gas-phase reaction Si2Cl6 + NH3 → Si(SiCl3)Cl2(NH2) + HCl / CCSD(T)//PBE0-D3(BJ) / enthalpy of reaction at 298 K: 19.1 kJ/mol
reaction (EtCp)* → cyclo[C(CHCH3)CHCHCHCH]* + H* on Ni-terminated δ-Ni2Si(100) (axes b < a < c) / harmonic transition-state theory on r2SCAN+rVV10//rev-vdW-DF2 (remark: the same calculation in rev-vdW-DF2 missed its lab check on barriers) / lg(k_fwd/s⁻¹) at 200 °C: 8.5 / lg(k_fwd/s⁻¹) at 300 °C: 9.3 / lg(k_fwd/s⁻¹) at 400 °C: 9.8 / log10 of the reverse rate constant in s⁻¹ at 300 °C, per site at unit coverages: 7.4
Ti-substituted ZnO (P63mc, Zn-site dopant fraction 2.08%, dopant density 8.8×10²⁰ cm⁻³), periodic dopants in the neutral charge state, lattice vectors of the r2SCAN-relaxed undoped host, spin-orbit effects omitted / TASK on r2SCAN geometries (remark: the same calculation in HSE06 missed its lab check) / electron optical mass: 0.520 mₑ / bare plasma frequency ω_p: 2.16 eV
amorphous oxide with a metal composition of In:Ga:Zn = 3:1:1, O atom (bonded to 2 In and 1 Ga at 1.83 to 2.12 Å), defect-free, melt-quenched sample 3 / r²SCAN (remark: such values missed their lab check; a learned potential made the glass) / C_Q(¹⁷O): 4.47 MHz / asymmetry parameter η of the electric field gradient tensor: 0.03
amorphous Al2SiO5, one triplet O2 molecule, at one cell's bottleneck, in a ring of 4 Al, 2 Si and 6 O atoms, centred 1.46 Å from the nearest atom of the undisturbed glass, closest contact O to O 2.38 Å / rev-vdW-DF2 on r2SCAN+rVV10 geometries (remark: not checked against measurements; a learned potential made the glass; the search can miss sites where the gas takes an electron or reacts) / gas permeation barrier, taken as the maximum insertion energy along the easiest path through the glass with respect to the free gas: 2.40 eV / diffusion energy barrier ΔE_diff (top of the easiest pathway through the glass, with the lowest-energy site as zero): 2.36 eV
isolated neutral K–Pb atom pair, vs. E_cm, classical scattering on the repulsive part of V(r), lowest state found / scalar-relativistic Hartree-Fock (remark: not checked against measurements) / momentum transfer cross-section σ_mt at a collision energy of 100 eV: 5.16 Å² / momentum transfer cross-section σ_mt at a collision energy of 300 eV: 3.04 Å² / momentum transfer cross-section σ_mt at a collision energy of 1000 eV: 1.60 Å² / momentum transfer cross-section σ_mt at a collision energy of 3000 eV: 0.825 Å²
amorphous In-Ga-Zn oxide (In:Ga:Zn = 4:1:1), In atom (bonded to 5 O at 2.04 to 2.33 Å), defect-free, quenched sample 4 / r²SCAN (remark: such values missed their lab check, which had only other elements; a learned potential made the glass) / quadrupole coupling constant C_Q of ¹¹⁵In: -311 MHz / asymmetry parameter η of the electric field gradient tensor: 0.30
Si(100)-(2×1), with one NH2 and one H on each dimer, and every NH2 on the same side of the row, band of the N-H stretch of weakly hydrogen-bonded NH bonded to Mo and Si (one mode per cell) at the reacting site after the step N-H* + MoO2Cl2 → N-MoO2Cl* + HCl, 1.2 nm² cell / r2SCAN+rVV10 (remark: the product may have lower forms) / average bond length for the stretching mode: 1.034 Å / Cartesian force constant of the bonded pair projected onto the bond axis: 34.8 eV/Å² / d(H···N): 2.22 Å
hcp Mg (P63/mmc), (10-10) top surface, current along [-12-10], single crystal with fully diffuse surfaces / r2SCAN + a Boltzmann size-effect model (remark: not checked against measurements) / electrical resistivity at T = 295 K for a square cross-section interconnect line with 5 nm width: 20.5 uOhm cm / electrical resistivity at T = 295 K for a square cross-section interconnect line with 10 nm width: 12.7 uOhm cm / electrical resistivity at T = 295 K for a square cross-section interconnect line with 20 nm width: 8.64 uOhm cm
diamond-cubic germanium (Fd-3m), H hopping between interstitial positions, path: the lowest for long-range travel, charge -1 / PBEsol / activation energy for migration: 0.44 eV
gaseous SbOF3⁻, doublet, anion of: trifluorooxoantimony / ωB97X-D3(BJ) / Hirshfeld charge on Sb: 0.52 e / Hirshfeld charge on O: -0.52 e / minimum Hirshfeld charge on a single F atom: -0.35 e / highest q_Hirshfeld among the F atoms: -0.30 e / net Hirshfeld spin population at the Sb site: 0.42 / net Hirshfeld spin population at the O site: 0.29
amorphous Si2N2O surface terminated with 1.7 NH2, 3.4 OH and 3.4 NH groups per nm², reaction O-H* + Hf(NEtMe)4 → O-Hf(NEtMe)3* + HNEtMe (Hf(NEtMe)4 = tetrakis(ethylmethylamido)hafnium), 10 Pa gas pressure, 1.18 nm² cell / transition-state theory on ωB97M-V//r2SCAN+rVV10 (remark: r2SCAN+rVV10 missed its lab check on sticking probabilities; an upper limit; its edge-sharing tetrahedra may be unusually reactive; no saddle was found; one patch of a glass that a learned potential made; the slab has a lower form) / log10 of the reactive sticking probability at 250 °C: 0.0
zinc-blende gallium monoarsenide, Li in an interstitial position / r2SCAN with HSE06 band edges + a hydrogenic model with r2SCAN's band mass (remark: a lower state may be missing; spin-orbit coupling matters here, and is left out) / donor level (0/1+) above E_v: 1.35 eV / donor level (0/1+) below E_c: 0.01 eV
amorphous In-Ga mixed oxide with a molar In-to-Ga ratio of 1:1, In atom (neighbours O at 2.06, 2.09, 2.11, 2.11 and 2.23 Å; nearest metal Ga at 2.96 Å; 4.76 Å from the defect) at an O vacancy (charge +1; the missing O was bonded to 1 In and 2 Ga; nearest metals Ga at 1.7 Å, In at 1.9 Å, Ga at 2.5 Å, Ga at 3.3 Å and In at 3.4 Å) / HSE06 on r2SCAN geometries (remark: a learned potential made the glass; this form is never the stable one in HSE06) / spin-up minus spin-down s-electron count in the atomic PAW sphere: 0.001 electrons / p spin population ρ_p inside the atom's PAW sphere: 0.002 electrons / atomic d spin population ρ_d within the PAW radius: 0.001 electrons
gas-phase reaction AlH2F → AlF + H2 / optB88-vdW//PBE0-D3(BJ) (remark: not checked against measurements) / enthalpy of reaction at 298 K: 47.2 kJ/mol
the second transition state in the aqueous cleavage of the Si-O bond of Si(OH)3-OSiH3 (a cluster model of SiO2) by HF, 1 further explicit water, etchant at 1 mol/L, associative path; at this point: 2 H transfers / ωB97M-V/SMD//B3LYP-D4 / Wiberg bond order between the central Si and the leaving O: 0.52 / IAO charge on the central Si atom: 1.92 e / intrinsic atomic orbital (IAO) charge of the departing oxygen: -1.02 e
atomic O adsorbed on GaN(10-10), with one F on each top Ga and one H on each top N, θ = 1.01 nm⁻² / r2SCAN+rVV10 (remark: a bond of the surface opens) / surface distortion energy: 2.14 eV / interaction energy between the deformed adsorbate and the deformed surface: -4.34 eV / ΔE_c,nl on adsorption (nonlocal dispersion term): -0.10 eV / change in vibrational zero-point energy (ZPE) due to adsorption: 0.09 eV / maximum harmonic frequency of the adsorbate: 1053 cm-1
polar Pca2₁ phase of HfO2 with 6.25 cat.% La and 6.25 cat.% Ta, one Hf28La2Ta2O64 quasi-random supercell as a single-domain (001) film, equibiaxial strain of -2%, Voigt axes set with 1 on the long axis and 3 on the polarization vector counted from the fluorite structure / LDA (remark: not checked against measurements) / e33 piezoelectric coefficient: -1.11 C/m² / e31 piezoelectric coefficient: -0.81 C/m² / e32 piezoelectric coefficient: -1.27 C/m² / e15 piezoelectric coefficient: 0.04 C/m² / e24 piezoelectric coefficient: 0.95 C/m²
ordered Ge0.25Si0.75 (P-4m2), Pt-for-Si substitution, ordered alloy, Wyckoff 1c, site NN: 4 Si, d_avg = 2.36 Å / HSE06 (remark: spin-orbit coupling matters here, and is left out; less sure for a partly filled d or f shell; this method missed its lab check) / donor level (0/1+) above E_v: 0.22 eV / donor level (0/1+) below E_c: 0.71 eV / acceptor level (1−/0) above E_v: 0.68 eV / acceptor level (1−/0) below E_c: 0.25 eV
an isolated pair of neutral Mg and W atoms, lowest electronic state found, relative to the separate atoms / scalar-relativistic ωB97M-V (remark: not checked against measurements) / interaction potential at an internuclear distance of 0.6 Å: 702.2 eV / interaction potential at an internuclear distance of 0.7 Å: 408.4 eV / interaction potential at an internuclear distance of 0.8 Å: 254.3 eV
V_O at the 180° domain wall parallel to (100) in the polar orthorhombic Pca2₁ phase of Hf0.5Zr0.5O2, tetragonal mode preserved across the wall, polar layers in registry, layered cation order along c, q = +2, defect at (0.25, 0.25, 0.25) in the nonpolar parent cell, 4-fold coordinated O site, one defect per 51 Å² of wall, wall motion with O remaining in its cation tetrahedron / r2SCAN+rVV10 (remark: not checked against measurements; the periodic cell distorts the wall's potential step; the wall slides freely from some places; the fixed cell favours places midway through a step; depends on the cell's width; uncorrected for its images' field, which can attract the wall) / overall activation energy for the domain wall to cross the defect, easier direction: 0.829 eV / overall energy barrier for the domain wall to pass the defect, harder direction: 0.868 eV
CCH2CHCCCH2CHC/Ir(111) / r2SCAN+rVV10//rev-vdW-DF2 (remark: the same calculation in rev-vdW-DF2 missed its lab check) / formation energy (reference species: CH4(g), H2(g)): 7.59 eV
amorphous SiO2 with 4.1 OH per 100 Å² of surface, dichlorodimethylsilane adsorbed, 1.45 nm² supercell / transition-state theory on ωB97M-V//r2SCAN+rVV10 (remark: not checked against measurements; one patch of a glass that a learned potential made; the slab has a lower form) / Arrhenius E_des for intact molecular desorption at 250 °C: 0.71 eV / log10(k_des/s⁻¹) for molecular desorption at 150 °C: 7.8 / log10(k_des/s⁻¹) for molecular desorption at 250 °C: 9.4 / log10(k_des/s⁻¹) for molecular desorption at 350 °C: 10.5 / log10(k_des/s⁻¹) for molecular desorption at 450 °C: 11.3
zirconium trialuminide (I4/mmm), (101) facet, outer planes as cut: Zr/Al/Zr/Al at depths of 0.0/0.5/0.9/1.4 Å, axes: 4.0 × 4.0 × 17.3 Å / rev-vdW-DF2 (remark: not checked against measurements) / specific surface energy (at mid-range chemical potentials): 2.35 J/m2 / specific surface energy (Al-poor limit): 2.15 J/m2 / specific surface energy (Al-rich limit): 2.56 J/m2